Calculated properties

## BeHoKF6 (#11)
HSE06 results
remark: 4f levels left out
computed band-gap energy: 9.9 eV

## NbVCo2 (P4/mmm)
r2SCAN results
net spin moment: 1.0 Bohr magnetons per atom

## La5IrSi2 (Pnma)
r2SCAN results
average Bader volume of La: 25.4 Å³
average Bader volume of Ir: 33.9 Å³
average Bader volume of Si: 35.5 Å³

## BaSnS3 (Pnma)
r2SCAN+rVV10 results
band gap pressure coefficient: -7.9 meV/GPa
computed dE_g/d ln V: 0.44 eV
computed volume deformation potential of the minimum direct band gap: 0.07 eV
bulk modulus under hydrostatic loading: 55.6 GPa

## AgPN2 (I-42d)
r2SCAN results
band gap pressure coefficient: 20.9 meV/GPa
computed dE_g/d ln V: -4.14 eV
computed volume deformation potential of the minimum direct band gap: -4.73 eV
bulk modulus under hydrostatic loading: 198 GPa

## CeRhTe (F-43m)
r2SCAN results
formation energy: -1.2 eV atom⁻¹

## RhPdSr2N2 (#47)
r2SCAN results
unscreened Drude plasma energy: 4.74 eV
minimum Drude plasma frequency over polarization directions: 1.36 eV
energy of the lowest plasmon mode: 11.89 eV
solar absorptivity of the opaque material: 49 %
visible light transmittance of a 10 nm film: 66 %
width of the photon-energy range with hyperbolic dispersion: 1.29 eV

## Au2Pd2Sr3Ge4 (#71)
r2SCAN results
small-sphere absorption in water over the 400–700 nm range: 27 μm²/μm³
small-sphere absorption in water over the 700–1350 nm range: 8.1 μm²/μm³